When the Pm-3m AuZn(110)/P-43m copper tantalum selenide (110) interface is calculated with r2SCAN+rVV10 with HSE06 band edges (remark: this method failed a lab check: a barrier's change between two metals on one substrate), the Ec − EF at the interface is 1.20 eV and the EF − Ev at the interface is 1.19 eV. When P-1 In4Sn3O12(001) on Cc Cu2SiS3(010) is calculated with r2SCAN+rVV10, the work of separation W_sep is 1.26 J/m², the shortest interatomic distance across the interface is 1.65 Å and the potential step due to the interface dipole is -0.35 eV. When β-Al0.75Ga1.25O3/β-Al0.25In0.25Ga1.5O3 on β-Ga2O3(001) is calculated with a dielectric-dependent hybrid+SOC, the conduction band offset (second layer relative to the first layer) is -0.641 eV, the calculated band gap Eg of the first layer is 5.714 eV and the calculated band gap Eg of the second layer is 5.036 eV. When P6_3mc aluminum nitride (11-20) on Fm-3m sodium selenide (111) is calculated with r2SCAN+rVV10, the work of separation W_sep is 0.45 J/m², the shortest interatomic distance across the interface is 2.34 Å and the potential step due to the interface dipole is 1.35 eV. When the silicon(111)/palladium monosilicide interface, with interfacial F is calculated with r2SCAN with HSE06 band edges (remark: this method failed its lab check), the Ec − EF at the interface is 0.30 eV and the EF − Ev at the interface is 0.82 eV. When P63/mmc RhTe(10-10) on Pmc21 InGaN2(100) [wurtzite (11-20)] is calculated with r2SCAN+rVV10, the shortest interatomic distance across the interface is 2.34 Å and the potential step due to the interface dipole is 0.21 eV. When NbO on InAlP2(001) is calculated with r2SCAN with HSE06 band edges (remark: this method failed its lab check), the Ec − EF at the interface is 1.19 eV and the EF − Ev at the interface is 1.05 eV. We ran r2SCAN+rVV10 on I4/mmm titanium trialuminide (101) on Fm-3m potassium telluride (111) (remark: this method failed a lab check: work of separation) and found that its work of separation W_sep is 0.44 J/m². We ran r2SCAN with hybrid band edges on gallium nitride covered by a-Si0.6Sr0.4O1.6 (remark: a learned potential made the glass) and found that its valence-band offset ΔEv (barrier for holes) is 1.912 eV. When P6_3/mmc zinc(0001) on R-3m strontium uranate (01-12) is calculated with r2SCAN+rVV10, the shortest interatomic distance across the interface is 1.99 Å and the potential step due to the interface dipole is 0.05 eV. We ran dielectric-dependent PBE0 on amorphous Ti0.8Zn0.2O1.8 on monolayer WS2 (remark: a learned potential made the glass; this method failed its lab check) and found that its calculated insulator bandgap Eg is 4.666 eV. When Pm-3m SmRh(110) on F-43m BeS(110) is calculated with r2SCAN+rVV10 (remark: this method failed a lab check: work of separation), the work of separation W_sep is 1.62 J/m². When gallium nitride covered by a-Al0.5B0.5O0.91N0.39 is calculated with r2SCAN with hybrid band edges (remark: a learned potential made the glass), the valence-band offset ΔEv (barrier for holes) is 0.308 eV. We ran r2SCAN+rVV10 on P6_3/mmc terbium(0001) on Fm-3m erbium antimonide (100) and found that its work of separation W_sep is 1.97 J/m², its shortest interatomic distance across the interface is 3.17 Å and its contact potential difference Φ(film) − Φ(substrate) is -0.77 eV. When the 6H-SiC(000-1)/tungsten mononitride interface is calculated with r2SCAN, the interfacial energy is -0.69 J/m². We ran r2SCAN+rVV10 on bilayer MgMoTeO6 (remark: this method failed a lab check: normal stiffness) and found that its out-of-plane interlayer force constant per unit area is 111.1 GPa/nm.